| Crystal | Case | Method | Remark | Log10 of the equilibrium fractional coverage by the intact molecule, ignoring reactions (250 °C) |
|---|---|---|---|---|
| amorphous HfO2 with 6.7 OH per nm² | tetrakis(dimethylamido)hafnium adsorbed on a full inhibitor layer of butyl(dimethylamino)dimethylsilane (bound by SiMe2(nBu)(NMe2) + H* → SiC6H15* + C2H7N; 2.5 per nm²), 1.19 nm² cell, gas at 10 Pa | transition-state theory on HSE06-D3(BJ)//r2SCAN+rVV10 | not checked against measurements; one patch of a glass that a learned potential made; with estimated vibrations | -8.0 |